Calculated properties

Calculations on tetragonal MnTi2Ge2 in P4/mbm, no. 127 with DFT (r2SCAN) yield a volume-normalised absorption cross-section of a small spherical particle in water over 400–700 nm of 15 μm²/μm³ and a volume-normalised absorption cross-section of a small spherical particle in water over 700–1350 nm of 5.2 μm²/μm³. Calculations on orthorhombic Co3La in Pmmn, no. 59 with DFT (r2SCAN) yield a maximum local spin magnetic moment μ_spin within a sphere of 1.85 μB and a min E(other magnetic orders) − min E(altermagnetic orders) of -258 meV per magnetic atom. With DFT (r2SCAN), we obtain for orthorhombic NiLaGe3 in Cmmm, no. 65 an unscreened intraband plasma energy of 3.73 eV, a smallest eigenvalue of the unscreened plasma frequency tensor of 2.25 eV, a ħω of the lowest plasmon of 15.01 eV, a total solar absorptance of an opaque surface of 46 %, a daylight transmission at 10 nm thickness of 26 % and a width of the photon-energy range with hyperbolic dispersion of 0.00 eV. With r²SCAN+U, we obtain for Tutton salt K2Ni(SeO4)2·6H2O an E above hull of 0.0 meV/atom and a density ρ of 2.60 g/cc. Calculations on CaNbN2 in R-3m with DFT (r2SCAN) yield a partial DOS of Ca 3d states at E_F per eV and Ca atom of 0.16, a partial DOS of Nb 4d states at E_F per eV and Nb atom of 1.08 and a partial DOS of N 2p states at E_F per eV and N atom of 0.16. Calculations on CrTi2O5 in P-1 with r²SCAN+U yield a total magnetic moment per atom of 0.00 μB per atom. Calculations on monoclinic IrMgPb2O6 in P21/c, no. 14 with DFT (r2SCAN) yield an average atomic basin volume of lead from Bader analysis of 18.6 Å^3, an average atomic basin volume of magnesium from Bader analysis of 4.6 Å^3, an average atomic basin volume of iridium from Bader analysis of 10.3 Å^3 and an average atomic basin volume of oxygen from Bader analysis of 12.1 Å^3. With DFT (r2SCAN), we obtain for tetragonal RhLi4H5 in I4/mmm, no. 139 an unscreened plasma frequency of 4.27 eV, a √⟨v_F²⟩ of 6.49 ×10⁵ m/s, an electrical resistivity times electron MFP of 18.2 ×10⁻¹⁶ Ω m², a ħω_p,min of 3.96 eV, a maximum plasma frequency of 4.83 eV and a ρλ along the most favorable axis of 15.9 ×10⁻¹⁶ Ω m². Calculations on orthorhombic In2Ag10Ca in Fmmm, no. 69 with DFT (r2SCAN) yield an Ag–Ag nearest-neighbor distance of 2.76 Å, an In–In nearest-neighbor distance of 2.80 Å and a first-neighbor distance r(Ca–Ag) of 3.38 Å. With r²SCAN+rVV10, we obtain for trigonal CaRb3Ge2Cl9 in P-3m1, no. 164 a formation energy per atom of -1.87 eV atom⁻¹. With r²SCAN+rVV10, we obtain for ScPaSe4 in C2/m a valence band DOS mass of 1.1 m₀, an effective DOS N_v (T = 300 K) of 2.7e+19 cm^-3 and an energy separation between the two highest valence bands of 0.69 eV. Calculations on monoclinic CrAgKCl6 in C2, no. 5 with r²SCAN+U+rVV10 shifted to the HSE06 gap yield a long-wavelength refractive index of 1.97, an electronic part of the relative permittivity (ε_el) of 3.90, an index of refraction n for 589 nm light of 2.31, a long-wavelength birefringence of 0.347, a Δn at 589 nm of 0.988 and an optical absorption edge at 1 μm⁻¹ (direct transitions only) of 1.56 eV.